Within DFT-LDA, cubic SnO$_{2}$ (space group Fd$\bar{3}$m) is found to have a calculated min. direct gap of 1.760 eV. As measured, SnO2 (rutile, P42/mnm) has a band gap of 3.7 eV.
trigonal Mo2ReS5Se (space group P3m1) was studied in PBE+D3(BJ), where its volume equals 17.6 Å^3/atom.